First-principles data

Formula  Symmetry  Case  Method  Remark  Result
BiSnTe3  R-3  -  HSE06+D3  -  atomic volume 35.7 Å³/atom
CuRhO3  C2/m  in the CoCuO3 lattice  TASK  doubtful: the average over energy may be far from the value at the Fermi level itself, and can even change the other way  near-Fermi-level density of states (DOS, window half-width ≈ 0.2 eV) 0.564 states/eV per atom